Computed values

compound & symmetry & theory & energy above the ground-state hull [meV per atom] & energy of cohesion [eV per atom] & mass density [g cm⁻³] & formation energy with SOC [eV per atom] \\
\hline
rhombohedral CsKPtH₂ & No. 160 & r2SCAN+rVV10 & 44 & 2.84 & 4.38 & -0.311 \\